DD-PBE0 on HSE06 geometries run on monoclinic zirconium(IV) oxide (P21/c), nitrogen on the oxygen site, charge 0, spin 1/2, on the O site with 3 Zr at a mean 2.09 Å, about C1 symmetry, nucleus: O with 4 Zr at 2.16 to 2.27 Å, 2.99 Å from the atom with the most spin, mean of 2 alike (remark: this charge is never the stable one) finished: isotropic ¹⁷O hyperfine coupling a = -4.26 MHz, axial ¹⁷O hyperfine coupling b (A∥ = a + 2b) = -2.30 MHz, quadrupole coupling eQVzz/h of ¹⁷O = -0.75 MHz, net spin on the atom (in its Voronoi cell) = 0.014 electrons
r2SCAN meta-GGA run on low-density amorphous structure of InGaZnO4 at 4.75 grams per cubic centimetre, O atom (neighbours Zn at 1.98 Å (which has 4 O), In at 2.10 Å (4 O), Zn at 2.11 Å (4 O), In at 2.17 Å (5 O); 2.49 Å from the defect) at an O vacancy (charge +2; the missing O was bonded to 1 In, 1 Ga and 1 Zn; nearest metals Ga at 2.1 Å, In at 2.5 Å, Zn at 2.5 Å, In at 3.3 Å and Ga at 3.4 Å) (remark: such values missed their lab check; a learned potential made the glass) finished: quadrupole coupling C_Q of ¹⁷O = -2.65 MHz, field-gradient asymmetry η = 0.81
ωB97M-V//r²SCAN+rVV10 run on amorphous SiO2 film surface with an areal OH density of 4.1/nm², reaction [C7H18NO2Si]* + Ru(tmm)(CO)3 → [C7H18NO2Si]Ru(tmm)(CO)2* + CO (Ru(tmm)(CO)3 = tricarbonyl(trimethylenemethane)ruthenium) at a full inhibitor layer of (3-aminopropyl)triethoxysilane (bound by APTES + H* → SiC7H18NO2* + C2H6O; 1.4 per nm²), less one molecule per cell,, 1.45 nm² supercell (remark: not checked against measurements; an unconfirmed saddle; one patch of a glass that a learned potential made; the slab has a lower form) finished: transition-state energy (relative to the separated reactants) = 1.49 eV, activation barrier (from the adsorbed state) = 2.29 eV
DFT (PBEsol) run on PbTa3S6 (P63/mcm), r2SCAN structure finished: ballistic conductance per area (across the (0001) plane) = 0.0629 ×10¹⁵ S/m², ballistic conductance per area (across the (10-10) plane) = 0.245 ×10¹⁵ S/m², ballistic conductance per area (across the (11-20) plane) = 0.247 ×10¹⁵ S/m², ballistic conductance per area (across the (10-11) plane) = 0.233 ×10¹⁵ S/m²
r2SCAN meta-GGA run on vacancy-compensated La-doped Pca2₁ Hf0.5Zr0.5O2, La on 12.5% of cation sites and vacancies on 3.12% of O sites, (111) film, biaxial strain ε = 0%, one quasi-random cation arrangement in a Hf14Zr14La4O62 cell (remark: not checked against measurements) finished: mean static permittivity (at fixed strain) = 28.2, static permittivity normal to the film (at fixed strain) = 27.0, mean optical permittivity = 4.78, static permittivity along the long axis a (at fixed strain) = 24.7, static permittivity along b (at fixed strain) = 27.1, static permittivity along the polar axis c (at fixed strain) = 32.8
CCSD(T)//ωB97X-D3(BJ) run on gaseous Si(NCO)3, name: tris(isocyanato)silicon (remark: not checked against measurements) finished: vertical ionization energy = 8.66 eV, adiabatic ionization energy = 7.24 eV, vertical electron affinity = 1.92 eV, adiabatic electron affinity = 2.95 eV, anion vertical detachment energy = 3.87 eV
ωB97M-V//ωB97X-D3(BJ) run on cleavage of the CoCl(OH2)–Cl bond in gas-phase CoCl2(OH2) (remark: not checked against measurements) finished: bond dissociation energy at 0 K = 3.75 eV
HSE06 at r²SCAN's lattice run on beta-gallium sesquioxide, pair made of carbon on the oxygen site and a hydrogen interstitial, charge -1, at a 3-fold site of O, Cs symmetry, local vibrational mode: the 3rd highest of 4, a bend or wag of H across its bond to C finished: harmonic wavenumber = 882 cm-1
RPBE//rev-vdW-DF2 run on the reaction Rh(acac)(cod)* → Rh(cod)* + acac* on Rh(211), acac: acetylacetonate, cod: 1,5-cyclooctadiene (remark: DFT didn't follow the whole path) finished: activation barrier from the adsorbed reactant = 0.17 eV, energy of the transition state relative to the gas-phase reactant = 0.27 eV
HSE06 on r²SCAN geometries run on GaAs (F-43m) with C replacing 3.12% of the As atoms (6.9×10²⁰ cm⁻³), without spin-orbit coupling, periodic arrangement of neutral dopant atoms, undoped bulk r2SCAN cell dimensions (remark: not checked against measurements) finished: Fermi level below the valence band edge = 0.218 eV, Fermi level below the conduction band edge = 1.339 eV
HSE06 on r²SCAN+rVV10 geometries run on vacancy-compensated Gd-doped Pca2₁ ZrO2, Gd on 6.25% of cation sites and vacancies on 1.56% of O sites, biaxially strained (-2%) (001) film, single Zr30Gd2O63 SQS, coherent polarization reversal, O-crossing path through Pbcm (cation planes traversed) (remark: not checked against measurements) finished: switching barrier = 169.5 meV per formula unit
RPBE run on Au (gold) (Fm-3m), platinum-vacancy complex, at the lowest point of the migration energy curve (remark: a rival form or path lies close; the same calculation in PBEsol missed its lab check) finished: lowest principal value of the elastic dipole (positive if it expands the crystal) = -8.5 eV, middle principal value of the elastic dipole (positive if it expands the crystal) = -8.2 eV, highest principal value of the elastic dipole (positive if it expands the crystal) = -8.2 eV
ωB97M-V//r²SCAN+rVV10 run on Hf(NMe2)4 adsorbed on Ge(100)-(2×1), with one OH and one H on each dimer, and every OH on the same side of the row, molecular adsorbate, areal density 0.78 nm⁻² (remark: not checked against measurements; at best metastable, as a reacted form is lower in r2SCAN+rVV10) finished: adsorption energy (negative if bound) = -1.36 eV
ωB97X-D3(BJ) run on gas-phase protonolysis TS for GeCl4 + HCOOH → GeCl3OCHO + HCl, singlet PES finished: Ge-Cl distance (breaking bond) = 2.65 Å, Ge-Cl Mayer bond order (breaking bond) = 0.46, H-O distance (breaking bond) = 1.23 Å, H-O Mayer bond order (breaking bond) = 0.42, Ge-O distance (forming bond) = 1.86 Å, Ge-O Mayer bond order (forming bond) = 0.72
ωB97M-V//PBE0-D3(BJ) run on the gas-phase reaction La(OiPr)3 + H2O → La(OH)(OiPr)2 + iPrOH (remark: not checked against measurements) finished: reaction enthalpy at 298 K = 6.4 kJ/mol, Gibbs energy of reaction at 298 K and 1 bar = -4 kJ/mol, Gibbs energy of reaction at 500 K and 1 bar = -13 kJ/mol, Gibbs energy of reaction at 700 K and 1 bar = -23 kJ/mol
PW6B95-D3(BJ)//ωB97X-D3(BJ) run on the reactant complex of the gas-phase reaction MoCl5 + SiH(NH2)3 → MoHCl4 + SiCl(NH2)3, doublet; second reactant: a molecular model of a hydride on nitride; surface modeled: silicon nitride (remark: not checked against measurements) finished: enthalpy at 298 K relative to the separated reactants = -105.6 kJ/mol
scalar-relativistic PBE0 run on single gas-phase pair of neutral B and Os atoms, lowest electronic state found, relative to the separated-atom limit (remark: not checked against measurements) finished: interaction energy (0.5 Å apart) = 588.8 eV, interaction energy (0.6 Å apart) = 328.2 eV
rev-vdW-DF2 run on cyclo[C(C(CH2)(CH3))CHCHC(CH3)CHCH] adsorbed on Ru(0001) (remark: this method missed its lab check on binding energies) finished: harmonic free energy of adsorption at 10 Pa (200 °C) = -2.48 eV, harmonic free energy of adsorption at 10 Pa (300 °C) = -2.15 eV, harmonic free energy of adsorption at 10 Pa (400 °C) = -1.82 eV
ωB97M-V//ωB97X-D3(BJ) run on gas-phase dissociation GeMe3(SiCl3) → GeMe2(SiCl3) + CH3 (remark: not checked against measurements) finished: bond dissociation energy at 0 K = 3.34 eV
PBE0-D3(BJ)//ωB97X-D3(BJ) run on an intermediate of the gas-phase ligand exchange RuOF4 + AlCl3 → RuOClF3 + AlCl2F, singlet, with both the old and the new bonds (remark: not checked against measurements) finished: enthalpy at 298 K relative to the separated reactants = -113.1 kJ/mol
detailed balance with unit sticking on optB88-vdW//rev-vdW-DF2 run on adsorbed Si2H6 on Co/Si-terminated CoSi(100) (remark: the same calculation in rev-vdW-DF2 missed its lab check on binding energies; some starts fell apart, so it may be short-lived) finished: log10 of the desorption rate constant in s⁻¹ (200 °C) = -4.4, log10 of the desorption rate constant in s⁻¹ (300 °C) = -0.7, log10 of the desorption rate constant in s⁻¹ (400 °C) = 1.9
ωB97X-D3(BJ) run on gaseous Ti(O)H, name: hydridooxotitanium finished: harmonic wavenumber (mode 1 of 3 in ascending order) = 399 cm-1, harmonic wavenumber (mode 2 of 3 in ascending order) = 1078 cm-1, harmonic wavenumber (mode 3 of 3 in ascending order) = 1563 cm-1
ωB97M-V//PBE0-D3(BJ) run on gas-phase reaction CoCp(cod) + H2 → CoH(cod) + CpH, cod: 1,5-cyclooctadiene (remark: not checked against measurements; unsure, as CCSD(T) disagrees; a ground state's spin is unsure) finished: reaction enthalpy at 298 K = 194.2 kJ/mol, Gibbs energy of reaction at 298 K and 1 bar = 164 kJ/mol, Gibbs energy of reaction at 500 K and 1 bar = 144 kJ/mol, Gibbs energy of reaction at 700 K and 1 bar = 125 kJ/mol
HSE06 hybrid DFT run on NH3_S defect in free-standing single-layer 2H-MoS2 (remark: the same atoms are lower as another defect; such values missed their lab check) finished: transition level above valence band (+1/0) = 0.40 eV, transition level below conduction band (+1/0) = 1.82 eV, transition level relative to the vacuum level (+1/0) = -5.97 eV, transition level above valence band (0/-1) = 1.93 eV, transition level below conduction band (0/-1) = 0.29 eV, transition level relative to the vacuum level (0/-1) = -4.44 eV
PBEsol on r²SCAN geometries run on InN (indium mononitride) (P63mc), oxygen on a nitrogen site at an I2-type (0001) stacking fault, q = +1 (remark: not checked against measurements) finished: segregation energy (on the site nearest the fault plane, negative if bound, from the side of the polar fault on which the guest's energy is lower) = 0.088 eV, segregation energy (on the lowest site near the fault, negative if bound, from the side of the polar fault on which the guest's energy is lower) = 0.006 eV
rev-vdW-DF2 run on COH on the Al-terminated (110) surface of Al3Ti finished: net Bader charge on the adsorbate = -1.63 e, work function change on adsorption (one adsorbate per 1.4 nm²) = 0.07 eV, highest harmonic wavenumber of the adsorbate = 3378 cm-1
harmonic transition-state theory on RPBE//rev-vdW-DF2 run on the reaction SiH2OC(CH3)(CHC(CH3)(O))* → SiHOC(CH3)(CHC(CH3)(O))* + H* on Si-terminated PtSi(011) (axes b < a < c) (remark: an earlier saddle may be higher; no saddle was found on the path) finished: log10 of the forward rate constant in s⁻¹ (200 °C) = 13.0, log10 of the forward rate constant in s⁻¹ (300 °C) = 13.1, log10 of the forward rate constant in s⁻¹ (400 °C) = 13.1, log10 of the backward rate constant in s⁻¹ (300 °C, per site at unit coverages) = 8.0
r2SCAN meta-GGA run on TaC (tantalum(IV) carbide) (Fm-3m), copper on the carbon site (remark: not checked against measurements) finished: solution energy (against bulk Cu and diamond) = 3.39 eV
r²SCAN+rVV10//rev-vdW-DF2 run on reaction Al(EtCp)Cl2* → Al(EtCp)Cl* + Cl* on Al/Co-terminated CoAl(110) (remark: the same calculation in rev-vdW-DF2 missed its lab check; the slab's lower magnetic state isn't used) finished: activation barrier from the adsorbed reactant = 0.09 eV, energy of the transition state relative to the gas-phase reactant = -3.58 eV
HSE06 hybrid DFT run on HfO2/SiO2/Si(001), Si atom (bonded to 4 O at 1.60 to 1.65 Å; 2.5 Å into the amorphous SiO2 from the Si/SiO2 interface at the channel's lower face) in a stack (remark: one small model of the interface) finished: intrinsic-atomic-orbital (IAO) charge of Si (ground state) = 1.80 e
r2SCAN meta-GGA run on additional aluminum atom in the amorphous GeO2 matrix, charge q = +2, EF − E_VBM = Eg/2, mean of the per-cell minimum-energy sites (remark: not checked against measurements; a learned potential made the glass) finished: solution energy (against bulk Al) = -2.80 eV, solution energy (against a free Al atom) = -6.39 eV
HSE06+rVV10 on r²SCAN+rVV10 geometries run on lone Mn atom on a substrate-free pristine hexagonal bilayer SiO2 membrane (remark: not checked against measurements) finished: barrier to pass through the sheet from where it lands = 1.20 eV